{"formula": "Y6As2SbBi3", "sg": "No. 2", "case": "V_Y⁰ defect (next to 2 As, 3 Bi and 1 Sb), 36-atom cell", "xc": "HSE06", "electronic density of states near the Fermi level (within about 0.4 eV) [states/eV per atom]": 0.220}
{"formula": "Sr2AuIn3", "sg": "No. 8", "case": "V_In⁰ defect (site 2 of 3), 24-atom cell", "xc": "r2SCAN+D3(BJ)-ATM", "electronic density of states near the Fermi level (within about 0.4 eV) [states/eV per atom]": 0.498}